Calculations on bis(ethylbenzene)molybdenum adsorbed on a full inhibitor layer of pyridine (bound by pyridine → C5H4N* + ½ H2; 4.5 per nm²), less one molecule per cell, on bare TiN(100) (1.78 nm² cell) with r2SCAN+rVV10 yield a shortest H···H distance between the molecule and an inhibitor of 2.20 Å, a height of the precursor Mo atom above the topmost heavy atom of the undisturbed layer of 3.6 Å and a q_Bader of the adsorbed molecule of 0.00 e.